DFT results

Task: estimate the transition-state theory on r2SCAN+rVV10 result for one NH3 molecule in normal-density SiO₂ continuous random network generated by bond switching (at one cell's bottleneck, in a ring of 7 Si and 7 O atoms, centred 2.33 Å from the nearest atom of the undisturbed glass, closest contact H to O 1.99 Å) (remark: not checked against measurements; the glass is a bond-switching model; uncertain by an order of magnitude or more; a real film may be far more permeable).
Answer: log10 of the permeability in mol/(m s Pa) (that cell's, dilute gas, 200 °C) -21.7, log10 of the permeability in mol/(m s Pa) (that cell's, dilute gas, 400 °C) -19.8 and log10 of the permeability in mol/(m s Pa) (that cell's, dilute gas, 900 °C) -17.7